MgO (space group Fm-3m), Co on Mg's site, charge 0, spin 3/2, about D2h symmetry, nucleus: Co with 6 O at 2.12 to 2.13 Å, part of the defect and with the most spin by HSE06 hybrid DFT (remark: transition-metal guests' couplings missed their lab check; the orbital term is left out, and may be large) => principal ⁵⁹Co hyperfine value (smallest in size) -121 MHz, principal ⁵⁹Co hyperfine value (middle in size) -151 MHz, principal ⁵⁹Co hyperfine value (largest in size) -234 MHz, core-polarization part of the isotropic ⁵⁹Co hyperfine coupling -233 MHz
ordered Hf0.5Zr0.5O2 (space group Pc, monoclinic), substitutional cobalt impurity at the hafnium site, polar orthorhombic phase, Hf and Zr in alternate (001) planes, charge 0, spin 5/2, about C1 symmetry, nucleus: Co with 6 O at 1.96 to 2.09 Å, part of the defect and with the most spin by HSE06 hybrid DFT (remark: transition-metal guests' couplings missed their lab check; a lower, rearranged state exists; the orbital term is left out, and may be large) => principal ⁵⁹Co hyperfine value (smallest in size) -74.3 MHz, principal ⁵⁹Co hyperfine value (middle in size) -179 MHz, principal ⁵⁹Co hyperfine value (largest in size) -183 MHz, core-polarization part of the isotropic ⁵⁹Co hyperfine coupling -167 MHz